Cs2PbGeBr6 in R-3, at 3 GPa / hybrid DFT (HSE06) / calculated band gap: 1.4 eV
Mo2N in P-31m / SCAN+rVV10 / E_form: -0.3 eV per atom; vs observed: Mo2N (phase not stated): formation enthalpy = -19.5 kcal/mol, or -0.282 eV/atom (298.15 K, combustion calorimetry)
CdZn3Te4 in P-4m2 / N12-SX / calculated smallest direct gap: 1.987 eV
chalcopyrite zinc germanium arsenide / DFT-PBEsol / calculated band gap: 0.2 eV; vs observed: band gap = 1.15 eV (chalcopyrite, 300 K)
ScGaAl2N4 in Pmm2 / PET-OMat-S (machine-learned potential) / E_form: -1.2 eV per atom
hexagonal Ba-Ag-Al compound BaAg2Al3 in P6/mmm, no. 191 / DFT (LDA) / calculated band gap: 0.0 eV
cubic Cu-Ag compound CuAg in Fd-3m, no. 227 / DFT-PBEsol / E_form: 0.1 eV per atom
monoclinic Y6Si3Te2S in C2/m, no. 12 / DFT-PBEsol / E_form: -1.2 eV per atom
hexagonal Y-Cu-Zn compound YCu2Zn3 in P6/mmm, no. 191 / SevenNet-l3i5 (machine-learned potential) / elastic modulus C44: 31.11 GPa / Poisson's ratio (Hill): 0.333 / polycrystalline P-wave velocity: 4.414 km s⁻¹ / polycrystalline transverse sound velocity: 2.208 km s⁻¹ / θ_D^el: 291.2 K
monoclinic Mg2Sc2MoWO8 in C2/m, no. 12 / DFT-PBEsol (remark: not the ground state; without LO-TO splitting) / highest-frequency Γ mode without LO–TO splitting: 662 cm⁻¹
trigonal magnesium cadmium zinc selenide MgCd2Zn5Se8 in P3m1, no. 156 / hybrid DFT (HSE06) / calculated smallest direct gap: 2.004 eV
rhombohedral tin vanadium sulfide SnVS4 in R3m, no. 160 / r2SCAN+rVV10 / E_form: -0.6 eV per atom
monoclinic sodium ruthenium oxide NaRuO3 in P2_1/m, no. 11 / optPBE-vdW / net magnetic moment μ: 0.2 μB per atom
monoclinic tantalum nickel silicide TaNiSi in C2/m, no. 12 / DFT-PBEsol (remark: without LO-TO splitting) / highest-frequency Γ mode without LO–TO splitting: 448 cm⁻¹
orthorhombic AlB4P4Sb in Imm2, no. 44 / PET-OMAD-S (machine-learned potential) (remark: without LO-TO splitting) / highest-frequency Γ mode without LO–TO splitting: 729 cm⁻¹
monoclinic cesium strontium lead selenide Cs2SrPb2Se4 in C2/m, no. 12 / DFT (r2SCAN) / orientationally averaged effective hole mass (harmonic average): 1.058 mₑ